With r2SCAN on HSE06 geometries, we obtain for the gallium-vacancy pair (Ga_Zr–V_O) in monoclinic O2Zr (P21/c, No. 14) (charge 0, spin 1/2, on the O site with 3 Zr at a mean 2.09 Å, about C1 symmetry, nucleus: Zr with 6 O at 2.04 to 2.26 Å, with the most spin) (remark: hardly checked against measurements for such a metal; this charge is never the stable one; much of the isotropic part may be the PAW potential's error; the isotropic part is numerically unsure by about 3 MHz; the orbital term is left out, and may be large; the isotropic part lacks core polarization; in a test radical the isotropic part was over 25% off the all-electron value) a ⁹¹Zr isotropic hyperfine coupling constant of -74.6 MHz.

Calculations on the aluminum-aluminum pair (Al_Hf–Al_Zr) in HfO4Zr (Pc, No. 7) (polar orthorhombic phase, Hf and Zr in alternate (001) planes, charge -1, spin 1/2, about C1 symmetry, nucleus: Zr with 7 O at 2.01 to 2.40 Å, 2.4 Å from the atom with the most spin) with DD-PBE0 on HSE06 geometries (remark: this charge is never the stable one; the isotropic part is numerically unsure by about 3 MHz; the isotropic part lacks core polarization) yield a ⁹¹Zr isotropic hyperfine coupling constant of 5.81 MHz.